First-principles data

1. organosilicate glass (SiCOH) with one methyl group to three Si (modelled as Si30C10O55H30), reaction Si-CH3 + CH3OH → Si-OCH3 + CH4 of one molecule with one Si-CH3 bond, at one 1.83 Å bond picked for a low product, with the attacked Si bonded to 3 O and 1 C, and the leaving C to 3 H and 1 Si at angles of 110°, 111° and 112° to the bond: transition-state theory on r2SCAN+rVV10 (remark: not checked against measurements; the glass is a bond-switching model; no tunnelling or back reaction) log10(A/s⁻¹) at 900 °C (ZPE term included in A) 11.2
2. a-Si:H (10% H, H12Si108 cell), reaction Si-H + CH3OH → Si-OCH3 + H2 of one molecule with one Si-H bond, one 1.5 Å target bond screened for a low TS, attacked Si coordinated by H (1.50 Å), Si (2.35 Å), Si (2.45 Å) and Si (2.49 Å), leaving H coordinated by 1 Si: transition-state theory on r2SCAN+rVV10 (remark: not checked against measurements; a learned potential made the glass; other bonds change too; no tunnelling or back reaction) log10(A/s⁻¹) at 25 °C (ZPE term included in A) 12.8, log10 of the rate constant in s⁻¹ from the pre-reaction complex at 400 °C -0.5, log10(A/s⁻¹) at 400 °C (ZPE term included in A) 12.1, log10 of the rate constant in s⁻¹ from the pre-reaction complex at 900 °C 4.7, log10(A/s⁻¹) at 900 °C (ZPE term included in A) 11.9
3. amorphous SiOₓ with x = 1.75 (modelled as Si40O70), reaction Si-Si + HCl → Si-Cl + H-Si of one molecule with one Si-Si bond, at one 2.38 Å bond picked as typical, with the attacked Si bonded to 3 O and 1 Si, and the leaving Si to 3 O and 1 Si at angles of 107°, 108° and 118° to the bond: transition-state theory on r2SCAN+rVV10 (remark: not checked against measurements; the glass is a bond-switching model; other bonds change too; no tunnelling or back reaction) log10(A/s⁻¹) at 900 °C (ZPE term included in A) 12.3